O_i at the fcc Ir asymmetric Σ75 (3 -4 0)/(2 -11 10) GB (52.2° misorientation), MLIP stability rank 2/132 (rank 1 most stable), solute coverage 0.9 atoms/nm² by RPBE (remark: not checked against measurements) => E_seg relative to the most stable site in bulk Ir (negative if bound) -1.81 eV